{"compound": "Pt7Y6Zn (21-30)", "space_group": "R-3, No. 148", "method": "r2SCAN", "E_surf [J/m²]": 1.23}
{"compound": "Ti2GaGe3", "space_group": "Pmma", "system": "(112) surface", "method": "r2SCAN", "E_surf [J/m²]": 1.39}
{"compound": "Au5Cu7 (221)", "space_group": "C2/m, No. 12", "method": "r2SCAN", "E_surf [J/m²]": 1.17}
{"compound": "BNi (210)", "space_group": "Pnma, No. 62", "system": "no spin", "method": "r2SCAN", "E_surf [J/m²]": 1.69}
{"compound": "Cu2IrO5", "space_group": "C2/c", "system": "(31-4) surface", "method": "r2SCAN", "E_surf [J/m²]": 0.91}
{"compound": "Ca17CuFMo6O35 (1-20)", "space_group": "P1, No. 1", "method": "r2SCAN", "E_surf [J/m²]": 0.87}
{"compound": "N4TiVZr2 (01-18)", "space_group": "R-3m, No. 166", "method": "r2SCAN", "E_surf [J/m²]": 1.51}
{"compound": "Br24Cs8HgPb7 (-111)", "space_group": "P-1, No. 2", "method": "r2SCAN+rVV10", "remark": "perhaps lowered by a distortion", "E_surf [J/m²]": 0.29}